First-principles data

Sr2Pd4CuSn3 (P-4m2) was studied in r2SCAN meta-GGA, where its lattice constant a equals 4.539 Å and its lattice constant c equals 10.77 Å.